DFT results

tetragonal CaTiB4C4 [No. 83], under biaxial strain of -2% in the (001) plane by PET-OMat-S (machine-learned potential) => strain energy 18.11 meV per atom, average in-plane normal stress (+ tensile, − compressive) -16.01 GPa